Formula & Symmetry & Theory & V/N [Å3/atom] \\
\hline
CoTi$_{3}$Hf$_{3}$Sb$_{2}$ & #189 & PET-OMat-S (machine-learned potential) & 19.2 \\